First-principles data

PET-OMat-S (machine-learned potential) predicts that MnCoB2 in I-4m2 has a lowest Γ-point phonon frequency excluding acoustic modes (imaginary reported as negative) of 184.9 cm-1.

DFT (PBEsol) gives GaYN2 in P3m1, #156 a calculated density of 6.541 g cm⁻³, an average nearest-neighbour interatomic distance of 2.256 Å, a lattice constant a of 3.262 Å, a c of 15.42 Å and a ⟨d⟩ from the Ga site to its 6 NNs of 2.215 Å.

r²SCAN+D3(BJ) predicts that anatase TiO2 in I4_1/amd, #141 ((001) plane strained biaxially by +2%) has a strain energy E_s of 8.757 meV per atom and a direction-averaged in-plane stress σ_ip (positive for tension) of 6.268 GPa.

DFT (PBE) predicts that Ga5As2Sb3 in R3m (+1.5% uniaxial strain along [0001]) has a lattice constant a of 4.261 Å, a c of 52.98 Å, a calculated density of 5.166 g cm⁻³, an average nearest-neighbour interatomic distance of 2.588 Å, a shortest bond length from As to its first coordination sphere of 2.503 Å and a d_max from As to its first coordination shell of 2.579 Å.

DFT-LDA predicts that TaBaNO2 in P4/mmm, #123 (remark: doubtful: it includes the strain energy of another functional's geometry) has a formation energy from the elements of -2.7 eV/atom.

DFT (PBEsol) predicts that NiCo2Si in Fm-3m has a calculated density of 8.227 g cm⁻³, an average nearest-neighbour interatomic distance of 2.376 Å, a lattice constant a of 5.487 Å and a ⟨d⟩ from the Ni site to its 8 NNs of 2.376 Å.

r²SCAN+D3(BJ) gives InBP2 in P3m1, #156 (keeping the GaBP2 lattice) a calculated band gap of 0.0 eV.

DFT (PBEsol) predicts that MgBaPCl in P4/nmm, #129 (keeping the BaMgAsCl lattice) has an average DOS within approximately ±0.2 eV of the Fermi level of 0.112 states/eV per atom.

r²SCAN+rVV10 predicts that BAs in P6_3/mmc, #194 has a lowest Γ-point phonon frequency excluding acoustic modes (imaginary reported as negative) of 30.17 cm-1.

HSE06@PBE gives Ge8SSe7 in Cm, #8 (uniaxially strained by -2.25% along [010]) a calculated band gap of 1.3 eV.

PET-MAD-S 1.6 (machine-learned potential) predicts that Ru3WO8 in Pmmm, #47 has a lowest Γ-point phonon frequency excluding acoustic modes (imaginary reported as negative) of -42.45 cm-1.

PET-OMat-S+D3(BJ) (machine-learned potential) gives VInY2O7 in Cm, #8 a bulk modulus B_0 of 99 GPa.

DFT (PBE) predicts that TaP in P-6m2, #187 has a cell volume per atom of 16 Å3/atom.

PET-OMAD-S (machine-learned potential) gives V2NbTaO10 in P4, #75 a Voigt–Reuss–Hill shear modulus of 47.31 GPa, a Hill Young's modulus E_H of 119.8 GPa, an elastic stiffness c11 of 204.8 GPa, an elastic stiffness c12 of 43.51 GPa, an elastic stiffness c13 of 44.66 GPa and an elastic stiffness c33 of 118.5 GPa.

MACE-MPA-0 (machine-learned potential) predicts that CsTe2Se6 in R-3m, #166 has a formation energy from the elements of -0.1 eV/atom.

MACE-MPA-0+D3(BJ) (machine-learned potential) gives Zn3Cd2MgO6 in Cm, #8 ((100) plane strained biaxially by +1.2%) a cell volume per atom of 14 Å3/atom.

MACE-MPA-0 (machine-learned potential) predicts that GaIn3Sb4 in Cm, #8 has a cell volume per atom of 34 Å3/atom.

DFT-LDA predicts that Ga3P2As in P3m1 has a calculated density of 4.690 g cm⁻³, an average nearest-neighbour interatomic distance of 2.349 Å, a lattice constant a of 3.865 Å, a c of 9.470 Å and a ⟨d⟩ from the Ga site to its 4 NNs of 2.367 Å.

DFT (PBE) gives CrKO2 in C2/m, #12 a ⟨d⟩ from the K site to its 6 NNs of 2.652 Å.

PW91 gives Co2Ge in Pnma, #62 an average DOS within approximately ±0.4 eV of the Fermi level of 1.014 states/eV per atom, an electron spin polarization in an energy window around E_F of -36.85 % and a largest on-site spin moment of 0.828 μ_B.

PET-OMAD-S (machine-learned potential) predicts that Li4Au2GePb in R3m has a bulk modulus B_0 of 60 GPa.

B3LYP gives GeSiO4 in P2_1, #4 (under biaxial strain of +1.5% in the (001) plane, other dimensions fixed) a calculated band gap of 6.1 eV.

DFT (PBE) predicts that CoTi4Sb2 in I4/mcm, #140 has a lattice constant a of 10.34 Å and a c of 4.837 Å.

DFT (PBEsol) predicts that Si3Sb4 in P6_3/m, #176 has a cell volume per atom of 31 Å3/atom.